Calculated properties

r2SCAN run on Ag2Li2TiS4 (space group I-42m, #121) finished: volume = 21.0 Å³/atom
r2SCAN run on CdSnSb2 (space group Amm2, #38) finished: volume = 35.2 Å³/atom
r2SCAN run on Pd2BiTe3 (space group P-3m1) finished: volume = 25.7 Å³/atom
mBEEF run on Ba6SiGeO2 (space group I-42m), +1.5% uniaxial strain along [110] finished: volume = 31.3 Å³/atom